Relaxed structures from a DFT study of XeF2 adsorbed on bare MgO(100)

They can include metastable forms and reference structures, such as a clean host or a free molecule. Learned potentials proposed many of the starting structures, and made any amorphous part.

A slab (2 F, 48 Mg, 48 O and 1 Xe atoms), relaxed in r2SCAN+rVV10 with the first 32 atoms held:
99
Lattice="11.8655 0 0 0 11.8655 0 0 0 25" pbc="T T F"
O 1.464 1.476 5
O 4.431 1.476 5
O 7.397 1.476 5
O 10.364 1.476 5
Mg 2.948 2.96 5.04
Mg 5.915 2.96 5.04
Mg 8.881 2.96 5.04
Mg 11.847 2.96 5.04
O 1.464 4.442 5
O 4.431 4.442 5
O 7.397 4.442 5
O 10.364 4.442 5
Mg 2.948 5.926 5.04
Mg 5.915 5.926 5.04
Mg 8.881 5.926 5.04
Mg 11.847 5.926 5.04
O 1.464 7.408 5
O 4.431 7.408 5
O 7.397 7.408 5
O 10.364 7.408 5
Mg 2.948 8.892 5.04
Mg 5.915 8.892 5.04
Mg 8.881 8.892 5.04
Mg 11.847 8.892 5.04
O 1.464 10.375 5
O 4.431 10.375 5
O 7.397 10.375 5
O 10.364 10.375 5
Mg 2.948 11.859 5.04
Mg 5.915 11.859 5.04
Mg 8.881 11.859 5.04
Mg 11.847 11.859 5.04
Mg 1.462 1.471 7.126
Mg 4.429 1.476 7.12
Mg 7.394 1.479 7.115
Mg 10.372 1.473 7.125
O 2.949 2.961 7.118
O 5.915 2.96 7.12
O 8.88 2.959 7.12
O 11.845 2.96 7.122
Mg 1.466 4.442 7.12
Mg 4.43 4.442 7.119
Mg 7.397 4.443 7.12
Mg 10.364 4.442 7.12
O 2.948 5.926 7.12
O 5.915 5.926 7.12
O 8.881 5.926 7.121
O 11.846 5.926 7.12
Mg 1.466 7.409 7.12
Mg 4.43 7.409 7.119
Mg 7.397 7.408 7.119
Mg 10.364 7.409 7.12
O 2.949 8.89 7.118
O 5.915 8.891 7.12
O 8.88 8.892 7.12
O 11.845 8.891 7.122
Mg 1.462 10.38 7.126
Mg 4.429 10.375 7.12
Mg 7.394 10.372 7.115
Mg 10.372 10.379 7.125
O 2.95 11.858 7.119
O 5.916 11.858 7.12
O 8.879 11.858 7.115
O 11.844 11.858 7.134
O 1.476 1.487 9.228
O 4.434 1.476 9.239
O 7.397 1.475 9.241
Mg 2.949 2.959 9.199
Mg 5.912 2.959 9.201
Mg 8.878 2.964 9.194
Mg 11.852 2.959 9.199
O 1.464 4.445 9.241
O 4.432 4.443 9.24
O 7.397 4.442 9.241
O 10.364 4.443 9.243
Mg 2.948 5.926 9.2
Mg 5.913 5.926 9.2
Mg 8.881 5.926 9.2
Mg 11.848 5.926 9.2
O 1.464 7.406 9.241
O 4.432 7.408 9.24
O 7.397 7.409 9.241
O 10.364 7.408 9.243
Mg 2.949 8.892 9.198
Mg 5.912 8.892 9.201
Mg 8.877 8.887 9.194
Mg 11.852 8.892 9.199
O 1.476 10.364 9.227
O 4.434 10.375 9.239
O 7.397 10.376 9.241
Mg 2.948 11.858 9.202
Mg 5.91 11.858 9.203
Mg 8.866 11.858 9.159
O 10.348 1.481 9.255
O 10.348 10.37 9.254
Mg 0 11.858 9.288
F 11.826 11.854 11.415
Xe 10.019 11.853 12.365
F 8.302 11.853 13.37

A slab (2 F, 48 Mg, 48 O and 1 Xe atoms), relaxed in r2SCAN+rVV10 with the first 32 atoms held:
99
Lattice="11.8655 0 0 0 11.8655 0 0 0 25" pbc="T T F"
O 1.464 1.476 5
O 4.431 1.476 5
O 7.397 1.476 5
O 10.364 1.476 5
Mg 2.948 2.96 5.04
Mg 5.915 2.96 5.04
Mg 8.881 2.96 5.04
Mg 11.847 2.96 5.04
O 1.464 4.442 5
O 4.431 4.442 5
O 7.397 4.442 5
O 10.364 4.442 5
Mg 2.948 5.926 5.04
Mg 5.915 5.926 5.04
Mg 8.881 5.926 5.04
Mg 11.847 5.926 5.04
O 1.464 7.408 5
O 4.431 7.408 5
O 7.397 7.408 5
O 10.364 7.408 5
Mg 2.948 8.892 5.04
Mg 5.915 8.892 5.04
Mg 8.881 8.892 5.04
Mg 11.847 8.892 5.04
O 1.464 10.375 5
O 4.431 10.375 5
O 7.397 10.375 5
O 10.364 10.375 5
Mg 2.948 11.859 5.04
Mg 5.915 11.859 5.04
Mg 8.881 11.859 5.04
Mg 11.847 11.859 5.04
Mg 1.476 1.464 7.139
Mg 4.418 1.465 7.141
Mg 7.41 1.465 7.141
Mg 10.352 1.464 7.14
O 2.949 2.967 7.114
O 5.914 2.966 7.11
O 8.879 2.967 7.114
O 11.847 2.968 7.108
Mg 1.466 4.441 7.122
Mg 4.43 4.442 7.123
Mg 7.398 4.442 7.124
Mg 10.363 4.441 7.122
O 2.948 5.926 7.114
O 5.914 5.926 7.115
O 8.88 5.926 7.114
O 11.847 5.926 7.115
Mg 1.466 7.41 7.122
Mg 4.43 7.409 7.123
Mg 7.398 7.409 7.124
Mg 10.363 7.41 7.122
O 2.949 8.884 7.113
O 5.914 8.885 7.11
O 8.879 8.884 7.113
O 11.847 8.883 7.107
Mg 1.476 10.387 7.139
Mg 4.418 10.387 7.141
Mg 7.41 10.387 7.141
Mg 10.353 10.387 7.139
O 2.95 11.858 7.103
O 5.914 11.858 7.12
O 8.879 11.858 7.103
O 11.847 11.858 7.116
O 1.444 1.506 9.193
O 4.46 1.505 9.197
O 7.369 1.505 9.197
O 10.384 1.506 9.193
Mg 2.949 2.957 9.221
Mg 5.914 2.976 9.211
Mg 8.879 2.957 9.221
Mg 11.847 2.974 9.204
O 1.466 4.45 9.229
O 4.43 4.451 9.23
O 7.399 4.451 9.23
O 10.363 4.45 9.229
Mg 2.948 5.926 9.206
Mg 5.914 5.926 9.207
Mg 8.881 5.926 9.206
Mg 11.847 5.926 9.206
O 1.466 7.401 9.229
O 4.43 7.401 9.229
O 7.399 7.401 9.23
O 10.363 7.401 9.229
Mg 2.949 8.894 9.221
Mg 5.914 8.876 9.211
Mg 8.879 8.894 9.221
Mg 11.847 8.877 9.204
O 1.445 10.345 9.193
O 4.46 10.346 9.197
O 7.369 10.346 9.197
O 10.384 10.345 9.193
Mg 5.914 11.858 9.261
Mg 11.847 11.858 9.257
Mg 2.948 11.858 9.502
Mg 8.88 11.858 9.502
F 3.012 11.86 11.352
F 8.817 11.86 11.353
Xe 11.848 11.857 12.405

A slab (48 Mg and 48 O atoms), relaxed in r2SCAN+rVV10 with the first 32 atoms held:
96
Lattice="11.8655 0 0 0 11.8655 0 0 0 21" pbc="T T F"
O 1.464 1.476 5
O 4.431 1.476 5
O 7.397 1.476 5
O 10.364 1.476 5
Mg 2.948 2.96 5.04
Mg 5.915 2.96 5.04
Mg 8.881 2.96 5.04
Mg 11.847 2.96 5.04
O 1.464 4.442 5
O 4.431 4.442 5
O 7.397 4.442 5
O 10.364 4.442 5
Mg 2.948 5.926 5.04
Mg 5.915 5.926 5.04
Mg 8.881 5.926 5.04
Mg 11.847 5.926 5.04
O 1.464 7.408 5
O 4.431 7.408 5
O 7.397 7.408 5
O 10.364 7.408 5
Mg 2.948 8.892 5.04
Mg 5.915 8.892 5.04
Mg 8.881 8.892 5.04
Mg 11.847 8.892 5.04
O 1.464 10.375 5
O 4.431 10.375 5
O 7.397 10.375 5
O 10.364 10.375 5
Mg 2.948 11.859 5.04
Mg 5.915 11.859 5.04
Mg 8.881 11.859 5.04
Mg 11.847 11.859 5.04
Mg 1.465 1.476 7.121
Mg 4.431 1.476 7.121
Mg 7.398 1.476 7.121
Mg 10.364 1.476 7.121
O 2.948 2.959 7.121
O 5.915 2.959 7.121
O 8.881 2.959 7.121
O 11.847 2.959 7.121
Mg 1.465 4.442 7.121
Mg 4.431 4.442 7.121
Mg 7.398 4.442 7.121
Mg 10.364 4.442 7.121
O 2.948 5.925 7.121
O 5.915 5.925 7.121
O 8.881 5.925 7.121
O 11.847 5.925 7.121
Mg 1.465 7.408 7.121
Mg 4.431 7.409 7.121
Mg 7.398 7.409 7.121
Mg 10.364 7.409 7.121
O 2.948 8.892 7.121
O 5.915 8.892 7.121
O 8.881 8.892 7.121
O 11.847 8.892 7.121
Mg 1.465 10.374 7.121
Mg 4.431 10.375 7.12
Mg 7.398 10.375 7.12
Mg 10.364 10.375 7.121
O 2.948 11.858 7.121
O 5.915 11.858 7.121
O 8.881 11.858 7.121
O 11.847 11.858 7.121
O 1.465 1.475 9.242
O 4.431 1.476 9.242
O 7.398 1.476 9.241
O 10.364 1.476 9.242
Mg 2.948 2.959 9.201
Mg 5.914 2.959 9.201
Mg 8.881 2.959 9.201
Mg 11.848 2.959 9.201
O 1.465 4.441 9.241
O 4.431 4.442 9.241
O 7.398 4.442 9.241
O 10.364 4.442 9.242
Mg 2.948 5.925 9.201
Mg 5.914 5.925 9.201
Mg 8.881 5.925 9.201
Mg 11.847 5.925 9.201
O 1.465 7.408 9.241
O 4.432 7.408 9.241
O 7.398 7.408 9.241
O 10.364 7.408 9.242
Mg 2.948 8.892 9.201
Mg 5.915 8.892 9.201
Mg 8.881 8.892 9.201
Mg 11.848 8.891 9.202
O 1.466 10.373 9.242
O 4.432 10.375 9.241
O 7.398 10.375 9.241
O 10.365 10.375 9.242
Mg 2.949 11.858 9.201
Mg 5.915 11.858 9.201
Mg 8.881 11.858 9.201
Mg 11.847 11.858 9.202
